formula, space group, case, functional, remark, result
La4SbTe3, Cmmm, on the lattice of La4AsTe3, r2SCAN+SOC, -, density of states within about 0.2 eV of the Fermi energy 0.518 states/eV per atom
Ta2Co, "I4/mcm, no. 140", [001] axis strained uniaxially by +1.6%, r²SCAN, "doubtful: the average over energy may be far from the value at the Fermi level itself, and can even change the other way", density of states within about 0.2 eV of the Fermi energy 0.863 states/eV per atom
MoCr2C, "Cmcm, no. 63", -, SCAN, -, density of states within about 0.2 eV of the Fermi energy 0.697 states/eV per atom
UNi4Sn, "F-43m, no. 216", -, PBEsol+SOC, "doubtful: the cells may be in different spin or electronic states, so their differences needn't come from the stated change", density of states within about 0.2 eV of the Fermi energy 1.699 states/eV per atom
Ta6Te3S, Amm2, at 4 GPa, MGGAC, doubtful, density of states within about 0.2 eV of the Fermi energy 0.587 states/eV per atom
Co4PdPt, "Cm, no. 8", -, GGA-PBEsol, -, density of states within about 0.2 eV of the Fermi energy 1.004 states/eV per atom; spin polarization near EF -70.31 %; highest spin moment of any atom 1.841 μB
Hf3Zr3CoBi2, "P-62m, no. 189", (0001)-plane biaxial strain: -0.5%, GGA-PBEsol, -, density of states within about 0.2 eV of the Fermi energy 0.767 states/eV per atom; total energy per atom referenced to zero strain 0.848 meV/atom; average in-plane stress (σxx + σyy)/2 (tensile > 0) -1.108 GPa
PbCd4S3Se2, I4mm, -, GGA-PBEsol, -, density of states within about 0.2 eV of the Fermi energy 0.117 states/eV per atom
Ti6ZnGa, "Pm-3, no. 200", (001)-plane biaxial strain: +4.5%, LDA, -, density of states within about 0.2 eV of the Fermi energy 1.101 states/eV per atom
TiRhCoTl, "I-4m2, no. 119", keeping the TiRhCoCd lattice, EV93, -, density of states within about 0.2 eV of the Fermi energy 0.425 states/eV per atom; average Fermi velocity 3.547 10⁵ m/s; spin polarization near EF 76.11 %; highest spin moment of any atom 1.040 μB
anti-rutile dititanium nitride, -, [001] axis strained uniaxially by -1.5%, AM05, -, density of states within about 0.2 eV of the Fermi energy 0.471 states/eV per atom; total energy per atom referenced to zero strain 3.733 meV/atom; uniaxial stress σ (positive in tension) -6.494 GPa
WFe3Ni4, "I4/mmm, no. 139", -, GGA-PBEsol, -, density of states within about 0.2 eV of the Fermi energy 0.966 states/eV per atom; spin polarization near EF -26.11 %; highest spin moment of any atom 2.534 μB
HfZrS3, "C2/m, no. 12", [100] axis strained uniaxially by +0.8%, r²SCAN, -, density of states within about 0.2 eV of the Fermi energy 0.447 states/eV per atom; total energy per atom referenced to zero strain 0.484 meV/atom; uniaxial stress σ (positive in tension) 0.977 GPa
NiPtBi3, "P21/m, no. 11", -, r²SCAN, -, density of states within about 0.2 eV of the Fermi energy 0.485 states/eV per atom
HfNiSi3, "P2/m, no. 10", (100)-plane biaxial strain: -0.8%, r²SCAN, -, density of states within about 0.2 eV of the Fermi energy 0.167 states/eV per atom; total energy per atom referenced to zero strain 2.168 meV/atom; average in-plane stress (σxx + σyy)/2 (tensile > 0) -2.909 GPa
Pt4Cu3, R3, -0.5% uniaxial strain along [1-100], r²SCAN, -, density of states within about 0.2 eV of the Fermi energy 0.752 states/eV per atom; total energy per atom referenced to zero strain 0.217 meV/atom; uniaxial stress σ (positive in tension) -0.939 GPa